ScFeO3 (space group R3c)
functional: r2SCAN+rVV10
remark: doubtful: it includes the strain energy of another functional's geometry
heat of formation: -2.64 eV atom⁻¹